Compound  Symmetry  System  Theory  Remark  Result
rhombohedral AuIr2La6Rh  R3  Mössbauer signal from 197Au nuclei  r²SCAN  -  Au quadrupole splitting -0.27 mm/s; electric field gradient V_zz at Au -2.58 ×10²¹ V/m²; asymmetry parameter η of the Au EFG tensor 0.00
NASICON-type O24P6PbTi4  -  hole transport  HSE06 + spin-orbit coupling  -  thermoelectric power at 600 K and a carrier density of 1e+18 cm⁻³ 726 uV/K; thermoelectric power at 600 K and a carrier density of 1e+19 cm⁻³ 528 uV/K; thermoelectric power at 600 K and a carrier density of 1e+20 cm⁻³ 332 uV/K
Ba3Te2S  P-3m1  -  HSE06 + spin-orbit coupling  -  undoped a-axis Seebeck coefficient at 900 K -436 uV/K; undoped c-axis Seebeck coefficient at 900 K -916 uV/K
orthorhombic CrNiV6  Cmmm  -  r²SCAN + spin-orbit coupling  -  m_orb(Ni) for M ∥ b 0.020 μ_B; local orbital moment on Ni for spin quantisation along the c axis 0.021 μ_B
orthorhombic AsLi2NaO4  Pmn2_1  -  r²SCAN  -  upper bound on the polarization switching barrier 107 meV atom⁻¹; upper bound on the polar well depth 107 meV atom⁻¹; E_nonpolar − E_polar 107 meV atom⁻¹
triclinic AgBrF3  P1  -  r²SCAN+rVV10 shifted to the HSE06 gap  -  index of refraction at 589 nm 2.37
hexagonal Au2HfZn  P6_3/mmc  Mössbauer signal from 197Au nuclei  r²SCAN  -  Au quadrupole splitting -0.14 mm/s; electric field gradient V_zz at Au -1.28 ×10²¹ V/m²; asymmetry parameter η of the Au EFG tensor 0.00
monoclinic CuF9Mn2  C2/m  -  r²SCAN  -  magnetic transition temperature from mean-field theory (MFT) 371 K; Curie–Weiss temperature 371 K; magnon energy bandwidth 99 meV; magnon stiffness constant D 300 meV Å²; micromagnetic exchange stiffness 4.4 pJ/m
PdSn4 on AlP(001)  -  -  r²SCAN with HSE06 band edges  this method failed its lab check  Schottky barrier height for electrons 0.53 eV; Schottky barrier height for holes 1.72 eV
V3Pt5  P4/mmm  -  r²SCAN  -  hull distance 26 meV atom⁻¹
KTP-type O5PRbTi  -  H interstitial defect (H_i)  DD-RSH-CAM  -  donor ionization energy (0/1+) 1.94 eV; acceptor ionization energy (1-/0) 6.75 eV; (1-/0) defect level below the bottom of the conduction band 0.20 eV
α-FeP4  -  -  r²SCAN  -  e⁻ polaron eff. mass 0.72 m0
NaCuCl4  P21/c  -  r²SCAN+rVV10 shifted to the HSE06 gap  -  linear absorption coefficient (direct transitions, 589 nm) 27 per μm
tetragonal AgNi3Zr8  P4/mmm  -  r²SCAN  -  number of interstitial electrons per formula unit 0.35
orthorhombic Al3Au2Hf2IrTi  Amm2  Mössbauer signal from 197Au nuclei  r²SCAN  -  Au quadrupole splitting -1.23 mm/s; electric field gradient V_zz at Au -10.5 ×10²¹ V/m²; asymmetry parameter η of the Au EFG tensor 0.83
rhombohedral Sb3ScTe6  R-3m  -  r²SCAN + spin-orbit coupling  The undoped crystal's own electrons and holes change the coefficient by 10 μV/K or more up to 10¹⁸ per cm³ at 600 K and up to 10¹⁹ at 900 K, and the second set's often at heavier doping and lower temperature too. Those values, of which some even have their sign reversed, hang on the gap, and on giving electrons and holes the same relaxation time. r2SCAN usually makes a gap too narrow. HSE06 gives these bands a gap of 0.87 eV  300 K thermoelectric power (TEP) without doping 8 uV/K; 900 K thermoelectric power (TEP) without doping -47 uV/K